Calculated properties

| Crystal | Symmetry | Case | Theory | Sb RMS thermal displacement per Cartesian direction at 298 K from PBEsol [angstrom] |
|---|---|---|---|---|
| GeSbZr | P4/nmm, no. 129 | element: Sb | PBEsol, harmonic | 0.072 |